{"compound": "amorphous InGaZnO4", "system": "O atom (bonded to 2 In and 1 Ga at 1.83 to 2.25 Å), defect-free, quenched sample 3", "method": "HSE06 on r2SCAN geometries", "remark": "such values missed their lab check; a learned potential made the glass", "¹⁷O quadrupole coupling constant (C_Q) [MHz]": 3.58}